Simulation summary

hydroxylated monoclinic HfO₂(1̄11) with 2.3 terminal and 2.3 bridging OH/nm², reaction O-H* + Ta(NtBu)(NEt2)3 → O-Ta(NtBu)(NEt2)2* + HNEt2 (first ligand exchange), lateral cell area of 1.31 nm²
functional: r²SCAN+rVV10
transition-state interatomic distance of the H–N bond made in the reaction: 1.39 Å
transition-state interatomic distance of the Ta–O bond made in the reaction: 2.35 Å
TS bond length of the O–H bond that is cleaved: 1.13 Å
TS bond length of the Ta–N bond that is cleaved: 2.15 Å
lower bound on the imaginary vibrational wavenumber of the transition state: 199 cm^-1

polar orthorhombic (Pca21) Hf0.5Zr0.5O2 with Tb on 12.5% of the cation sites and compensating vacancies on 3.12% of the O sites, stress-free, one quasi-random Hf14Zr14Tb4O62 cell, single domain, axis 1 the long one and 3 along the polarization as counted from fluorite
functional: r²SCAN+rVV10
remark: not checked against measurements; functionals disagree widely
piezoelectric coefficient d33: -1.4 pm/V
effective piezoelectric coefficient d33,f of a clamped film along c: -1.95 pm/V

cyclo[CH₂CH₂CH₂CHCHCH]* → chd* + H* on Mo(321), chd: 1,3-cyclohexadiene
functional: RPBE//rev-vdW-DF2
remark: not checked against measurements
reaction energy at infinite separation of the adsorbed species: -0.47 eV

cubic indium(III) phosphide (No. 216), point defect Ru_In
functional: r²SCAN+rVV10 with HSE06 band edges
remark: less sure for a partly filled d or f shell
E(1+/0) - E_VBM: 0.89 eV
E_CBM - E(1+/0): 0.53 eV

InGaZnO₄ (amorphous, low density, 5.24 g/cm³), O atom (bonded to 2 In, 1 Ga and 1 Zn; 2.92 Å from the defect) at an O vacancy holding two H (charge 0; as two H on metals; the missing O was bonded to 2 Ga and 1 Zn; nearest metals Ga at 1.9 Å, Zn at 2.1 Å, Ga at 2.2 Å, In at 3.4 Å and Ga at 3.7 Å)
functional: r²SCAN
remark: such values missed their lab check; a learned potential made the glass
¹⁷O quadrupole coupling C_Q (eQV_zz/h): 2.40 MHz
quadrupolar asymmetry: 0.62

amorphous In-Zn oxide (In:Zn = 1:3), O atom (of a hydroxyl; neighbours Zn at 2.16 Å (which has 4 O), In at 2.25 Å (5 O), Zn at 2.26 Å (5 O); H at 0.974 Å; 0.97 Å from the defect) at interstitial H (charge +1; as a hydroxyl; nearest metals Zn at 2.2 Å, Zn at 2.3 Å, In at 2.7 Å, In at 2.8 Å and Zn at 2.9 Å), 1 eV broadening, energy scale calibrated to ZnO's measured peak
functional: r²SCAN with half a core hole
remark: such values missed their lab check; a learned potential made the glass
onset energy of the oxygen K-edge NEXAFS spectrum at the 0.25 Mb level: 533.15 eV
centre of gravity of the oxygen K-edge X-ray absorption spectrum over 528–548 eV: 539.35 eV
position of the 1st of 2 absorption peaks at the O K edge: 536.3 eV
energy of the 2nd of 2 maxima in the oxygen K-edge X-ray absorption spectrum: 538.0 eV

cubic boron monoarsenide (No. 216), V_B-Hᵢ complex, charge -2, atom: As with 1 H at 1.52 Å and 3 B at 2.05 Å, 1.5 Å from the defect
functional: HSE06 ΔSCF on r²SCAN geometries
remark: such values missed their lab check
As 3d core-electron binding energy shift (ΔCEBE) relative to the pristine lattice: -0.88 eV

amorphous SiO₂ surface bearing 4.1 OH groups per nm², reaction C3H9Si* + H2 → C3H10Si + H* at a full inhibitor layer of (diethylamino)trimethylsilane (bound by SiMe3(NEt2) + H* → SiC3H9* + C4H11N; 2.8 per nm²), slab cell with a surface area of 1.45 nm²
functional: HSE06-D3(BJ)//r²SCAN+rVV10
remark: r2SCAN+rVV10 missed its lab check on layers' densities and losses; one patch of a glass that a learned potential made; the slab has a lower form
surface reaction barrier starting from the adsorbed state: 2.49 eV
ETS relative to the separated reactants: 2.45 eV
reaction energy from the separated reactants to the adsorbed products: 0.74 eV
reaction energy to the fully separated products, referenced to the separated reactants: 1.21 eV
reaction energy for desorption of the gaseous product: 0.46 eV

O-terminated TiN(111) with 1 ML O on the sites of the next N layer and H on 1/3 of the O atoms, reaction O-H* + MoF6 → O-MoF5* + HF, slab cell with a surface area of 0.93 nm²
functional: RPBE//r²SCAN+rVV10
remark: r2SCAN+rVV10 missed its lab check on barriers
ETS relative to the separated reactants: 0.68 eV

chlorine impurity at the CSL Σ5 (310)[001] symmetric tilt boundary in fcc copper, Γ = 1/0.81 atoms/nm²
functional: PBEsol
remark: only its sign in r2SCAN was checked against measurements
change in Griffith work of interfacial separation per solute atom (Rice-Wang, negative if embrittling), solute kept at the site where cleavage finds it: -2.58 eV

free pair of neutral iodine and lutetium atoms, lowest-energy state found, with respect to the isolated atoms
functional: scalar-relativistic LDA
remark: not checked against measurements
interaction energy ΔE_int at 1.5 Å: 38.23 eV
interaction energy ΔE_int at 1.6 Å: 25.01 eV
interaction energy ΔE_int at 1.8 Å: 9.046 eV
interaction energy ΔE_int at 2 Å: 1.220 eV
interaction energy ΔE_int at 2.2 Å: -2.549 eV
interaction energy ΔE_int at 2.4 Å: -4.220 eV

(111) surface of silicon with one F atop every top-layer Si atom, etch step (*Si)3SiF + HF(g) → (*Si)2SiF2 + *SiH (HF breaking the Si-Si back bond), A = 1.15 nm² per surface cell
functional: rev-vdW-DF2//r²SCAN+rVV10
remark: not checked against measurements
pre-reaction adsorption energy, negative for a bound state: -0.09 eV
reaction energy from the separated reactants to the product: -0.40 eV

hydroxyl-covered (0001) face of alpha-Al₂O₃ bearing 15.3 bridged OH groups per square nanometre, surface O atom (bonded to H and Al, and to Sn of the adsorbate; donating 2 H bonds to O; 0.3 Å above the adsorbate-free surface's top heavy atom) beside intact adsorbed SnCl4, surface coverage 0.73 nm⁻²
functional: r²SCAN+rVV10
remark: a bond of the surface opens
bond length d(O-H): 1.00 Å
bond length d(O-Al): 1.97 Å
O–Sn(ads) bond length: 2.06 Å
shortest H···O distance as hydrogen-bond donor: 1.82 Å

an adlayer of (CH3)3CN on Si-terminated tetragonal MoSi2(112), 1.65 nm² cell
functional: optB88-vdW//rev-vdW-DF2
remark: not checked against measurements; the surface itself rearranges; at best metastable in rev-vdW-DF2; a forced packing, past saturation
adlayer formation energy per adsorbate at 4.8 nm⁻², from CH₄(g), NH₃(g) and H₂(g): 2.90 eV

platinum monosilicide (PtSi) (No. 62), point defect Ti_Pt
functional: PBEsol
remark: the crystal distorts easily, so it may depend on the cell
defect relaxation volume (192-site supercell): 0.5 Å³
nearest defect atom–Si distance: 2.44 Å
off-center displacement of the Ti defect atom: 0.18 Å
Q_Bader(Ti), defect atom: 1.16 e

a-InGaO (In:Ga = 2:1), Ga atom (bonded to 5 O; 3.13 Å from the defect) at an O vacancy holding two H (charge 0; as two H on metals; the missing O was bonded to 3 In and 1 Ga; nearest metals Ga at 1.9 Å, In at 2.2 Å, In at 2.3 Å, In at 2.5 Å and In at 3.4 Å)
functional: LAK on r²SCAN geometries
remark: such values missed their lab check; a learned potential made the glass; the sign means little, as η is near 1
⁷¹Ga QCC (C_Q): 12.4 MHz

unsupported (110) nanosheet of 5 cation layers taken from the Pbcn polymorph of SnO₂ (isostructural with α-PbO₂), pristine surface, indexed using lattice parameters 4.7, 5.7 and 5.2 Å
functional: r²SCAN+rVV10
remark: not checked against measurements; the k-mesh can miss a band edge
electron affinity measured from the bulk EC to the mean of the two surface vacuum levels: 5.82 eV

vapor-phase conversion of Rh(CH₂CHCH₂)(CO) into RhH(CH₂CHCH₂)(OH)(CO) via H₂O oxidative addition
functional: ωB97M-V//ωB97X-D3(BJ)
Eckart tunnelling correction κ for the highest-energy TS at 100 °C: 1.9
Eckart tunnelling correction κ for the highest-energy TS at 200 °C: 1.5
Eckart tunnelling correction κ for the highest-energy TS at 300 °C: 1.3
Eckart tunnelling correction κ for the highest-energy TS at 400 °C: 1.2

gas-phase reaction HfPh(OMe)3 → Hf(OMe)3 + Ph
functional: ωB97M(2)//PBE0-D3(BJ)
remark: not checked against measurements
enthalpy of bond dissociation at 298 K: 368.8 kJ/mol

NiCp2 adsorbed on hydroxylated monoclinic ZrO2(-111), with 4.5 bridging OH per nm², associative (non-dissociative) adsorption at 0.75 nm⁻²
functional: HSE06-D3//r²SCAN+rVV10
remark: not checked against measurements
electronic adsorption energy ΔE_ads, exothermic negative: -0.99 eV

zircon-type hafnium orthosilicate, point defect In_Hf
functional: DD-RSH-CAM
remark: this charge state isn't settled
nearest-neighbour distance dNN of In (neighbour: O), charge -2: 2.27 Å
In displacement from the ideal lattice site, charge state -2: 0.00 Å
nearest-neighbour distance dNN of In (neighbour: O), charge -3: 2.16 Å
In displacement from the ideal lattice site, charge state -3: 0.16 Å

InBr₃ (solid), sheet structure in C2/m, primitive cell of 2 formula units
functional: rev-vdW-DF2
remark: the volume may be wrong, to judge by measurements
mass density: 4.676 g/cm^3
lattice constant along the unique axis: 11.729 Å
wavenumber of the softest optical mode at Γ: 50 cm^-1

polar orthorhombic (Pca21) HfO₂ with C on 3.12% of the cation sites, zero external stress, one special quasi-random Hf₃₁CO₆₄ cell, domain-wall-free switching with interchange of the spacer and polar layers
functional: HSE06 on r²SCAN+rVV10 geometries
remark: not checked against measurements; may be too low, as this method's own top may lie elsewhere
barrier height for polarization switching: 64.2 meV per formula unit

bare Ge(001)-2×1 surface, reaction SiHCl3(g) → SiHCl2* + Cl* (dissociative adsorption; the two halves go to the two atoms of one dimer) at whichever two nearby dimer atoms give the lowest path (bare Ge and bare Ge), lateral cell area of 2.56 nm²
functional: RPBE//r²SCAN+rVV10
remark: r2SCAN+rVV10 missed its lab check on barriers
barrier height referenced to the adsorbed state: 0.42 eV
ETS relative to separated reactants: 0.67 eV
activation energy of the reverse reaction: 1.32 eV
energetic span δE, max(Ej − Ei) with state j after state i: 0.67 eV

amorphous 5:1:3 indium-gallium-zinc oxide, O atom (bonded to 4 In at 2.15 to 2.39 Å), no defects, quench #4
functional: r²SCAN
remark: such values missed their lab check; a learned potential made the glass; the sign means little, as η is near 1
¹⁷O quadrupole coupling C_Q (eQV_zz/h): -2.59 MHz
quadrupolar asymmetry: 0.90

free pair of neutral calcium and krypton atoms, head-on approach along the lowest potential curve found, at the stated c.m. energy
functional: scalar-relativistic LDA
remark: not checked against measurements
r_min at 1 eV: 2.363 Å
r_min at 3 eV: 2.064 Å
r_min at 10 eV: 1.736 Å
r_min at 30 eV: 1.423 Å
r_min at 100 eV: 1.079 Å
r_min at 300 eV: 0.803 Å

adsorbed RuO(C₂H₄)F₃ on Ru(0001)
functional: optB88-vdW//rev-vdW-DF2
remark: the same calculation in rev-vdW-DF2 missed its lab check
formation energy referenced to solid Ru and gas-phase CH₄, HF, H₂O and H₂: 1.17 eV

beta-Si3N4 (P63/m), Au on Si's site, in its lowest form at each charge
functional: r²SCAN
remark: not checked against measurements
ΔV_rel (q = -3, EF = EV): 13.8 Å³
charge-state -3 relaxation volume, Fermi level pinned to the conduction band edge: 6.9 Å³
biaxial strain coefficient of the formation energy ((001) plane, tensile strain positive) in charge state -3, Fermi energy at the valence-band maximum: -333 meV/%
minimum ∂E_form/∂ε over orientations, uniaxial tension along [100] with lateral relaxation, charge state -3, Fermi level at Ev: -169 meV/%
strain coefficient of the formation energy (tension positive) for uniaxial loading along [100] with free lateral relaxation, most positive over orientations, charge -3, Fermi level at EV: 15 meV/%

a-InGaO (In:Ga = 1:5), Ga atom (bonded to 4 O; 2.52 Å from the defect) at interstitial H (charge -1; as a hydroxyl; nearest metals Ga at 2.5 Å, Ga at 2.5 Å, Ga at 2.7 Å, Ga at 3.0 Å and Ga at 3.1 Å)
functional: HSE06 on r²SCAN geometries
remark: such values missed their lab check; a learned potential made the glass; metals trap two of the electrons, and in HSE06 such forms are almost never as stable as charge +1; includes a lasting rearrangement of the glass
⁷¹Ga QCC (C_Q): -13.6 MHz

the gas-phase reaction Ir(acac)3 + HF → IrF(acac)2 + Hacac, acac: acetylacetonato
functional: r²SCAN-D4//PBE0-D3(BJ)
remark: not checked against measurements; the saddle lies below the separated products; the barrier from the reactants' complex may be much higher
one-step activation enthalpy at 298 K relative to the separated reactants: 103.6 kJ/mol

hydrogenated amorphous silicon carbonitride (SiCN:H) with 39% H (modelled as Si36N22C28H54), reaction Si-CH3 + NH3 → Si-NH2 + CH4 of one molecule with one Si-CH3 bond, at one 1.87 Å bond picked as typical, with the attacked Si bonded to 1 N and 3 C, and the leaving C to 3 H and 1 Si at angles of 105°, 113° and 116° to the bond
functional: r²SCAN+rVV10
remark: the glass is a bond-switching model
change in zero-point energy on forming the prereaction complex from the gas-phase molecule and the empty glass: 0.13 eV
zero-point energy correction to the transition-state energy relative to the free gas and the empty glass: -0.02 eV
ΔZPE of reaction (free gas + empty glass → reacted glass + gas-phase by-product): 0.00 eV

the gas-phase reaction CO2 → CO + O
functional: r²SCAN-D4//PBE0-D3(BJ)
remark: not checked against measurements
reaction enthalpy at 298 K: 570.4 kJ/mol